Simulation summary

1. ZB GaAs, sodium atom occupying a gallium lattice site, charge -1, spin 1/2, about C3v symmetry, nucleus: As with 3 Ga at 2.40 to 2.41 Å and 1 Na at 2.65 Å, 4.55 Å from the atom with the most spin, mean of 3 alike: DD-PBE0 on HSE06 geometries (remark: the isotropic part lacks core polarization) isotropic hyperfine coupling to arsenic-75 5.75 MHz, ⁷⁵As anisotropic hyperfine constant b (A∥ = a + 2b) 6.89 MHz